Simulation summary

Within PBE+D3(BJ), neutral antisite Mo on the W sublattice (site 1 of 2) in MoW<sub>2</sub>NbSe<sub>8</sub> (Pmm2, orthorhombic) (24-atom cell, from the pure elements) is found to have a formation energy E<sub>f</sub> of -0.36 eV. Neutral antisite Si on the C sublattice (site 2 of 2) in Si<sub>6</sub>GeC<sub>5</sub> (P31m, trigonal) (36-atom cell, from the pure elements) was studied in DFT (r2SCAN), where its formation energy E<sub>f</sub> equals 2.28 eV. A neutral Ge vacancy (site 2 of 2) in a sheet of GeAsSe (24-atom cell, from the pure elements) was studied in rSCAN (remark: doubtful: it includes the strain energy of another functional's geometry), where its formation energy E<sub>f</sub> equals 2.63 eV. A neutral Mg-on-Ge antisite in Mg2TiGeO6 (R3) (40-atom cell, from the pure elements) was studied in SevenNet-l3i5 (machine-learned potential), where its formation energy E<sub>f</sub> equals 1.16 eV. A neutral Sb-on-As antisite (site 1 of 3) in In5PAs3Sb (Cm) (30-atom cell, from the pure elements) was studied in DFT (r2SCAN), where its formation energy E<sub>f</sub> equals 0.42 eV. Neutral antisite Zr on the Hf sublattice (site 1 of 2) in Ti<sub>2</sub>ZrHf<sub>3</sub>N<sub>6</sub> (P2/m, monoclinic) (24-atom cell, from the pure elements) was studied in PET-OMAD-S (machine-learned potential), where its formation energy E<sub>f</sub> equals -0.07 eV. Within LAK, a neutral Al vacancy (site 1 of 2) in ordered In<sub>0.2</sub>Ga<sub>0.4</sub>Al<sub>0.4</sub>As (Cm, monoclinic) (30-atom cell, from the pure elements) (remark: doubtful: it includes the strain energy of another functional's geometry) is found to have a formation energy E<sub>f</sub> of 4.26 eV. Neutral antisite Ti on the Si sublattice in titanium monosilicide (Cmmm, orthorhombic) (32-atom cell, Si-rich) was studied in DFT-LDA (remark: doubtful: it includes the strain energy of another functional's geometry), where its formation energy E<sub>f</sub> equals 1.54 eV.